First-principles data

| compound | symmetry | case | functional | remark | result |
|---|---|---|---|---|---|
| CrCo$_5$ (1 0 0) | C2/m | 3.7 Å film | PBEsol+DMFT | - | largest local d moment surviving at long times in the paramagnet 0.859 Bohr magnetons; max. d-shell μ$_{inst}$ 2.339 Bohr magnetons; quasiparticle mass enhancement 1/Z 2.361 |
| RbNaHg$_2$Br$_6$ (11$\bar{2}$0) | R$\bar{3}$ | 7.1 Å film | HSE12s+SOC | doubtful: the cells may differ in a second way, such as a distortion that only some of them made, so their differences needn't come from the stated change | calculated smallest valence-to-conduction band gap at the same k-point 3.807 eV |
| Sr4CaZn | P4/mmm | - | r2SCAN meta-GGA | - | compression modulus 16 GPa |
| HfPdCuSi$_2$ (1 0 0) | I$\bar{4}$m2 | 5.6 Å film | v2-sregTM | - | density of electronic states g(E) within roughly 0.2 eV on either side of the Fermi level 0.759 states/eV per atom |
| CdZn$_5$S$_3$Se$_3$ | R3 | - | HSE06 hybrid DFT | - | a 6.894 angstrom; cell parameter along the c axis 19.60 angstrom |
| Ta$_3$IrRh$_2$ | P4/mmm | - | PET-MAD-S 1.6 (machine-learned potential) | - | E$_{form}$ -0.53 eV per atom |
| Pb2FeBiO6 | C2/m | (010) surface, 11.3 Å film | r2SCAN meta-GGA | not the ground state | net spin moment 0.30 μB/atom |
| Zr$_5$C$_4$O | C2/m | N replacing C (N$_{C}$) (site 1 of 2), 1 in 12 | HSE06 hybrid DFT | - | density of electronic states g(E) within roughly 0.4 eV on either side of the Fermi level 0.241 states/eV per atom |
| PdF5 | C2/c | neutral H interstitial, 36-atom cell | TM | - | density of electronic states g(E) within roughly 0.4 eV on either side of the Fermi level 0.773 states/eV per atom |
| BaO3 | Aea2 | (010) surface, 7.1 Å film | r2SCAN+D3(BJ) | - | calculated smallest valence-to-conduction band gap at the same k-point 3.227 eV |
| Zr$_6$Ti$_{10}$PN$_{15}$ | C222 | - | r2SCAN+rVV10 | - | density of electronic states g(E) within roughly 0.4 eV on either side of the Fermi level 0.415 states/eV per atom |
| Ba$_3$Al$_2$Ge$_4$ (0 1 0) | C2/m | 4.3 Å film | DFT (PBEsol) | - | surface energy γ 0.82 J/m2 |
| Ni$_2$AuCu (1 1 0) | P4mm | 5.7 Å film | WC | - | net spin moment 0.29 μB/atom |
| RbBS2 | - | (11-20) film, about 8 Å thick, with Cs for the outermost Rb | HSE06 hybrid DFT | - | electron affinity (EA) 0.85 eV |
| MoPt$_2$Si$_3$ | Pmc2$_1$ | Cu replacing Pt (Cu$_{Pt}$) (10-fold site), 1 in 8 | r2SCAN+rVV10 | - | substitution energy 1.58 eV |
| La$_3$MoO$_6$ | R$\bar{3}$ | - | HISS | not the ground state | calculated largest energy gap near the Fermi level 3.400 eV; calculated electronic gap between occupied and empty levels 3.400 eV; maximum spin magnetic moment on a single atom 2.099 Bohr magnetons |
| LaAu$_6$Si$_2$ | P4/mmm | In replacing Si (In$_{Si}$), 1 in 8 | MS0 | - | density of electronic states g(E) within roughly 0.4 eV on either side of the Fermi level 0.332 states/eV per atom |
| Ta$_2$Nb$_4$As$_3$P$_3$ | C2 | neutral P antisite on the Nb site (P$_{Nb}$) (site 3 of 3), 36-atom cell, from the pure elements | PET-OMat-S+D3(BJ) (machine-learned potential) | - | defect formation enthalpy ΔH$_f$ 3.35 eV |
| Sc$_4$BiSe$_3$ | I4/mmm | - | MS0 | doubtful: it includes the strain energy of another functional's geometry | E$_{form}$ -1.38 eV per atom |
| Ag$_8$Ga | I4/mmm | - | DFT-LDA | - | density of electronic states g(E) within roughly 0.2 eV on either side of the Fermi level 0.279 states/eV per atom |
| Zr$_5$TiSn$_2$ | Pm | - | DFT (PBEsol) | - | E$_{form}$ -0.38 eV per atom |
| NbMoS$_3$Se | Pm | nanosheet, 2 layers | HSE06+D3(BJ) | doubtful | electron work function 6.08 eV |
| Lu2TlF7 | Cmmm | (100) surface, 3.4 Å film | DFT (PBEsol) | - | electron affinity (EA) 3.10 eV |
| CdMn$_2$Br$_6$ | - | neutral vacancy on the Br sublattice (V$_{Br}$) in a sheet, 36-atom cell | DFT (PBEsol) | - | electron affinity (EA) 4.14 eV |